Simulation summary

According to PBEsol, a sulfur substitutional on nitrogen (SN) in tetragonal Ca2PtAuN (P4/mmm) (1 in 8) has a substitution energy E_sub of 0.08 eV.
At the HSE06 level, a phosphorus substitutional on sulfur (PS) (site 5 of 5) in monoclinic ordered CdS0.625Te0.375 (Cm) (1 in 10) (remark: doubtful: it includes the strain energy of another functional's geometry) shows a substitution energy E_sub of 2.26 eV.
According to r2SCAN+D3(BJ)-ATM, a fluorine substitutional on oxygen (FO) (next to 1 H and 1 P) in ferroelectric RDP (RDP) (1 in 16) has a substitution energy E_sub of 3.35 eV.
According to PBEsol, Ti substituting for Hf in Hf2Zr3Sb3 (P63/mcm) (1 in 8) has a substitution energy E_sub of -0.19 eV.
According to PBEsol, a molybdenum substitutional on chromium (MoCr) in tetragonal CrAl3 (I4/mmm) (1 in 8) has a substitution energy E_sub of -0.52 eV.
At the GAM level, In substituting for Cu (site 1 of 2) in Sr2Cu3O5 (Cmmm) (1 in 12) (remark: doubtful: it includes the strain energy of another functional's geometry) shows a substitution energy E_sub of -1.33 eV.
According to r2SCAN+D3(BJ), Ca substituting for Rb in Rb2LiInF6 (Fm-3m) (1 in 8) has a substitution energy E_sub of 0.15 eV.
At the r2SCAN+rVV10 level, a palladium substitutional on silicon (PdSi) in A15 trimolybdenum silicide (Pm-3n) (1 in 8) shows a substitution energy E_sub of 1.48 eV.
According to r2SCAN+rVV10, Ni substituting for Nb in Nb3S4 (P63/m) (1 in 12) (remark: doubtful: it includes the strain energy of another functional's geometry) has a substitution energy E_sub of 2.21 eV.
At the r2SCAN+D3(BJ)+SOC level, a zinc substitutional on gallium (ZnGa) (site 1 of 3) in hexagonal ordered In0.25Ga0.75Te (P63mc) (1 in 18) (remark: doubtful: it includes the strain energy of another functional's geometry) shows a substitution energy E_sub of 0.35 eV.
According to HSE06, an indium substitutional on zinc (InZn) in hexagonal SrPtZn (P-6m2) (1 in 8) has a substitution energy E_sub of 0.12 eV.
At the SevenNet-0 (machine-learned potential) level, an iridium substitutional on chromium (IrCr) in B1 chromium mononitride (1 in 16) (remark: not the ground state) shows a substitution energy E_sub of 3.99 eV.
According to r²SCAN, an indium substitutional on aluminum (InAl) in tetragonal LaAg3Al (I4mm) (1 in 5) has a substitution energy E_sub of 0.06 eV.
At the vdW-DF2 level, Sb substituting for Se in Te2Se (R3m) (1 in 16) (remark: doubtful: it includes the strain energy of another functional's geometry) shows a substitution energy E_sub of 0.72 eV.
According to HSE06, Ge substituting for Si (site 1 of 3) in Co2MoSi3 (R3m) (1 in 12) (remark: doubtful: it includes the strain energy of another functional's geometry) has a substitution energy E_sub of 0.57 eV.
According to HSE06, an indium substitutional on tantalum (InTa) in monoclinic TaTe4 (tantalum tetratelluride) (C2/c) (1 in 6) (remark: doubtful: it includes the strain energy of another functional's geometry) has a substitution energy E_sub of 1.97 eV.
At the HSE06 level, a silicon substitutional on nitrogen (SiN) (site 1 of 4) in monoclinic ordered In0.25Al0.75N (P21) (1 in 16) shows a substitution energy E_sub of 6.87 eV.
At the r2SCAN+D3(BJ)+SOC level, V substituting for Mo (next to 2 S, 3 Se and 1 Te) in Mo4S2Se5Te (Pm) (1 in 16) (remark: doubtful: it includes the strain energy of another functional's geometry) shows a substitution energy E_sub of -0.04 eV.
At the r²SCAN level, a silver substitutional on indium (AgIn) in rhombohedral Zr2InC (R-3m) (1 in 7) shows a substitution energy E_sub of 1.11 eV.
At the r2SCAN+SOC level, an aluminum substitutional on silicon (AlSi) (site 5 of 7) in rhombohedral ordered Ge0.0625Si0.9375 (R3) (1 in 30) shows a substitution energy E_sub of 0.40 eV.
At the r²SCAN level, a bismuth substitutional on tantalum (BiTa) in beta-ditantalum nitride (1 in 18) shows a substitution energy E_sub of 5.43 eV.
According to r2SCAN+rVV10, a magnesium substitutional on indium (MgIn) (12-fold site) in tetragonal LaFeIn5 (P4/mmm) (1 in 20) (remark: not the ground state) has a substitution energy E_sub of 0.25 eV.
According to HSE06, a calcium substitutional on strontium (CaSr) in orthorhombic SrAuAg (Pnma) (1 in 8) (remark: doubtful: it includes the strain energy of another functional's geometry) has a substitution energy E_sub of 0.09 eV.
According to PBEsol, an iron substitutional on indium (FeIn) in delafossite silver indium oxide (1 in 7) has a substitution energy E_sub of 1.51 eV.
According to r2SCAN+rVV10, a manganese substitutional on copper (MnCu) in tetragonal Ru2NiCu (P4/mmm) (1 in 9) (remark: doubtful: the cells may be in different spin or electronic states, so their differences needn't come from the stated change) has a substitution energy E_sub of -1.06 eV.
According to PBEsol, a phosphorus substitutional on arsenic (P_As) in tetragonal VPd5As (P4/mmm) (1 in 4) has a substitution energy E_sub of -0.57 eV.
At the MACE-MPA-0+D3(BJ) (machine-learned potential) level, Ag substituting for Hg (site 2 of 3) in Hg3Zn2Se5 (Cm) (1 in 9) shows a substitution energy E_sub of 0.36 eV.
At the r2SCAN+SOC level, a zirconium substitutional on scandium (ZrSc) in tetragonal ScPdIn5 (P4/mmm) (1 in 4) (remark: doubtful: it includes the strain energy of another functional's geometry) shows a substitution energy E_sub of 0.54 eV.
At the r2SCAN-L level, a tantalum substitutional on hafnium (TaHf) in cubic MnHfF6 (Fm-3m) (1 in 4) (remark: doubtful: it includes the strain energy of another functional's geometry) shows a substitution energy E_sub of 4.66 eV.
At the PBEsol level, a titanium substitutional on iron (TiFe) in L12-ordered Fe3Pt (1 in 24) (remark: doubtful) shows a substitution energy E_sub of -1.51 eV.
According to HSE06, Ge substituting for In in LaInAl (P31m) (1 in 9) has a substitution energy E_sub of 0.17 eV.
At the HSE06 level, a platinum substitutional on iron (PtFe) in monoclinic Mn3FeB4 (Pm) (1 in 4) (remark: doubtful: it includes the strain energy of another functional's geometry) shows a substitution energy E_sub of 0.40 eV.